Task: estimate the r²SCAN result for the (111) surface of L12 Pt3Ga [Pm-3m].
Answer: surface energy 1.61 J m⁻²